compound & space group & system & theory & remark & result \\
\hline
Mg$_{2}$PbF$_{6}$ & P-31m & $\mathrm{Vac_{F}}^{×}$ defect, 27-atom cell & MS2 & - & total magnetic moment per cell 1 μ_B; largest on-site spin moment 0.406 μ_B \\
Mg$_{2}$Sc$_{3}$GaO$_{8}$ & Cm & $\mathrm{N_{O}}$ defect (site 5 of 8), 1 in 16 & r²SCAN+D3(BJ)-ATM & - & total magnetic moment per cell 1 μ_B; largest on-site spin moment 0.689 μ_B \\
Sn2O3 & - & P substituting for Sn (6-fold site) in a sheet, 1 in 12 & PBEsol & doubtful: the moment doesn't fit the electron count, so bands are partly filled on this k-mesh & total magnetic moment per cell 0.777 μ_B; largest on-site spin moment 0.017 μ_B \\
2H-YCuO$_{2}$ & - & $\mathrm{Ta_{Y}}$ defect, 1 in 8 & PBEsol & doubtful & total magnetic moment per cell 0.125 μ_B; largest on-site spin moment 0.114 μ_B \\
α-cadmium diphosphide & - & $\mathrm{Mn_{P}}$ defect (site 2 of 2), 1 in 16 & r²SCAN & - & total magnetic moment per cell 4 μ_B; largest on-site spin moment 3.719 μ_B \\
Ca$_{2}$AsI & P3m1 & $\mathrm{Sn_{As}}$ defect, 25% Sn & mBJ & - & total magnetic moment per cell 1 μ_B; largest on-site spin moment 0.450 μ_B \\
Mg3Cd4S6Se & Cm & neutral Cd vacancy (site 4 of 4), 28-atom cell & DD-r²SCANH & - & total magnetic moment per cell 1.999 μ_B \\
Mg2CdHgSe4 & I-42m & Bi substituting for Se, 1 in 16 & PBEsol & doubtful & total magnetic moment per cell 0.333 μ_B; largest on-site spin moment 0.100 μ_B \\
Zr$_{3}$CoAl$_{3}$Sn$_{2}$ & P31m & $\mathrm{Co_{Sn}}^{×}$ defect, 27-atom cell & LDA & - & total magnetic moment per cell 0.000 μ_B; largest on-site spin moment 0.000 μ_B \\
Mg$_{2}$ScTaO$_{6}$ & R3 & $\mathrm{Ti_{Sc}}$ defect, 1 in 4 & r²SCAN & - & total magnetic moment per cell 1 μ_B; largest on-site spin moment 0.704 μ_B \\
GeCr2VSe6 & R3 & Ti substituting for Cr (site 2 of 2), 1 in 8 & HSE06 & - & total magnetic moment per cell 26.2 μ_B; largest on-site spin moment 3.135 μ_B \\
NiWO4 & P2/c & In substituting for Ni, 1 in 4 & AK13 & not the ground state & total magnetic moment per cell 5 μ_B; largest on-site spin moment 1.577 μ_B \\
Ti$_{2}$GeO$_{6}$ & P4$_{2}$/mnm & $\mathrm{Sb_{Ti}}$ defect, 1 in 8 & r²SCAN+D3(BJ) & doubtful & total magnetic moment per cell 0.259 μ_B; largest on-site spin moment 0.100 μ_B \\
stannite copper cadmium tin sulphide & I-42m & $\mathrm{Mn_{Cu}}$ defect, 1 in 8 & r²SCAN+rVV10 & doubtful: the moment doesn't fit the electron count, so bands are partly filled on this k-mesh & total magnetic moment per cell 4.526 μ_B; largest on-site spin moment 4.244 μ_B \\
Y$_{3}$SbO$_{7}$ & Cmcm & $\mathrm{Hf_{Y}}$ defect (8-fold site), 1 in 12 & r²SCAN+rVV10 & - & total magnetic moment per cell 1 μ_B; largest on-site spin moment 0.192 μ_B \\
Mg$_{5}$ZnO$_{6}$ & P-3m1 & $\mathrm{In_{Zn}}$ defect, 1 in 4 & r²SCAN & doubtful & total magnetic moment per cell 0.125 μ_B; largest on-site spin moment 0.019 μ_B \\
ordered Mg$_{0.5}$Zn$_{0.5}$Se$_{0.5}$Te$_{0.5}$ & R3m & $\mathrm{Sb_{Se}}$ defect, 1 in 7 & rev-vdW-DF2+U & - & total magnetic moment per cell 0.998 μ_B; largest on-site spin moment 0.209 μ_B \\
calcium wolframate & I4$_{1}$/a & $\mathrm{Zr_{Ca}}$ defect, 12.5% Zr & MS0 & - & total magnetic moment per cell 2.001 μ_B; largest on-site spin moment 0.614 μ_B \\
ordered K$_{0.5}$Na$_{0.5}$PbBr$_{3}$ & R3 & $\mathrm{Na_{Pb}}^{×}$ defect (site 1 of 2), 30-atom cell & r²SCAN+rVV10 & doubtful & total magnetic moment per cell 0.302 μ_B; largest on-site spin moment 0.029 μ_B \\
CrGaF4 & C2/c & Zn substituting for Ga, 1 in 6 & PBEsol & - & total magnetic moment per cell 19 μ_B; largest on-site spin moment 2.696 μ_B \\
Nb$_{6}$FeSn & Pm-3 & $\mathrm{Al_{Fe}}$ defect, 1 in 4 & r²SCAN & doubtful & total magnetic moment per cell 3.528 μ_B \\
hafnium(IV) oxide & Pca2$_{1}$ & $\mathrm{Br_{O}}$ defect (3-fold site), 1 in 16 & PBEsol & - & total magnetic moment per cell 0.995 μ_B; largest on-site spin moment 0.173 μ_B \\
AgNCO & Cmcm & $\mathrm{Vac_{N}}^{×}$ defect, 32-atom cell & rev-vdW-DF2 & doubtful: the moment doesn't fit the electron count, so bands are partly filled on this k-mesh & total magnetic moment per cell 0.782 μ_B; largest on-site spin moment 0.126 μ_B \\
InSbCl$_{6}$ & P312 & $\mathrm{Vac_{Cl}}^{×}$ defect, 24-atom cell & rVV10 & - & total magnetic moment per cell 1 μ_B; largest on-site spin moment 0.244 μ_B \\